crystal	case	method	remark	activation barrier with respect to the separately adsorbed reactants [eV]
hydrogen abstraction from NH3* by acac*, yielding NH2* and Hacac*, on Mo(111)	Hacac: acetylacetone (enol), acac: acetylacetonate	RPBE//rev-vdW-DF2	-	1.21
the reaction CH2C(CH2)CH2O* + O* → CH2C(CH2)CHO* + OH* on Ru(10-11)	-	r²SCAN+rVV10//rev-vdW-DF2	the same calculation in rev-vdW-DF2 missed its lab check	1.78